First-principles data

formula  case  functional  remark  ΔE_sub [eV]
B11 ZrAg  Au_{Ag} center, substitution level 1/16  WC  doubtful: it includes the strain energy of another functional's geometry  -0.87